First-principles data

As measured, Ba4Ga8Ge15 (Pm-3n) has a bulk modulus of 67.2 GPa (298 K, X-ray diffraction under pressure). We ran r²SCAN on Ba4Ga8Ge15 (I-42m) and found that its bulk modulus is 63 GPa.